Computed values

We ran optB86b-vdW on Zn3V2O8 (space group P-1) (remark: doubtful: it includes the strain energy of another functional's geometry) and found that its formation energy is -2.06 eV/atom.
We ran GGA-PBEsol on rhombohedral Sc4PdNi2Cu (space group R-3m) and found that its density of states within about 0.2 eV of the Fermi level is 0.656 states/eV per atom.